First-principles data

Calculations on self-trapped holes (a peroxide at charge +2) in amorphous In-Ga-Zn oxide (In:Ga:Zn = 2:3:1) (on atoms within a few Å of an O site at the top of the valence band, originally bonded to Ga at 1.79 Å, In at 2.06 Å) with HISS (remark: a learned potential made the glass; not checked against measurements, and a related check on crystals missed; a single hole may be bound too weakly; one site in one model; includes a lasting rearrangement of the glass) yield a transition level below conduction band (+2/+1) of 1.35 eV, a transition level below conduction band (+1/0) of 2.40 eV, a transition level above valence band (+2/+1) of 2.29 eV and a transition level above valence band (+1/0) of 1.23 eV.

With PBE0-D3(BJ)/SMD//B3LYP-D4, we obtain for H₃PO₄-assisted hydrolysis of the Si–N bond in the SiCN cluster model Si(CH₂SiH₃)(OH)₂-NHSiH₃ in aqueous solution (with 3 extra explicit water molecules and 1 M etchant, via an associative route) (remark: this method missed its lab check; the change with temperature is unreliable; ωB97M-V's Si-N barriers are far below those from measured etch rates) a log10 of the Eyring rate per bond in s⁻¹ (80 °C, 1 mol/L of etchant) of 4.6 and a log10 of the Eyring rate per bond in s⁻¹ (160 °C, 1 mol/L of etchant) of 4.2.